Formula  Space group  Case  Method  Remark  Surface energy σ [J m⁻²]
Sn3 Te1  P4/mmm  (001) surface plane  r2SCAN+rVV10  -  0.5
silver(I) oxide (Ag2O)  Fd-3m  (111) surface plane  r2SCAN meta-GGA  -  0.4
Ni1 Zr3  Pnma  (120) surface plane, non-spin-polarized  r2SCAN meta-GGA  -  1.9
Bi2 Ge2 O7  Fd-3m  (110) surface plane  r2SCAN meta-GGA  may be polar  0.9